Calculated properties

According to SevenNet-l3i5 (machine-learned potential), orthorhombic Hf2TaTiO8 (space group Pmm2) has a lowest optical phonon at the zone centre (negative if imaginary) of -137.8 cm⁻¹. According to GLLB-SC, LiScAs2O7 (space group C2) (remark: doubtful) has a hole mass (harmonic mean over directions) of 2.042 m_e. According to rVV10, AlBCS (space group P3m1) has a lowest optical phonon at the zone centre (negative if imaginary) of -64.53 cm⁻¹. According to PBEsol, wurtzite cadmium selenide (+3% uniaxial strain along [0001]) has a mean transverse strain of -0.923 %. At the r2SCAN level, hexagonal niobium phosphide (space group P-6m2) (on the lattice of MoP) shows a density of states within about 0.2 eV of the Fermi level of 0.258 states/eV per atom and a mean Fermi velocity of 3.760 10⁵ m/s. At the PBE level, monoclinic ordered In0.5Ga0.375Al0.125N (space group Pm) (-1% biaxial strain in the (001) plane) shows a volume of 13.5 Å³/atom. At the PBEsol level, tetragonal MgLaLuO4 (space group I4mm) (at 4.5 GPa) shows a calculated band gap of 2.79 eV. At the r2SCAN level, monoclinic Cu3Mn2SbO6 (space group C2/m) shows a largest spin moment on one atom of 4.530 μB.